Computed values

- InTi4N3 in P63/mmc: r2SCAN theoretical E_gap 0.00 eV
- cubic lithium zinc antimonide: r2SCAN formation enthalpy -0.45 eV per atom
- Ba3FeO7Sb in I4mm, #107: the RPA on the spins' coupling (on r2SCAN+U's orbitals) RPA energy difference ΔE = E(AFM) − E(FM) -143 meV per magnetic atom, RPA cation–anion–cation exchange constant -35.7 meV
- Tb4Rh7Sb6 in Im-3m: r2SCAN formation enthalpy -0.96 eV per atom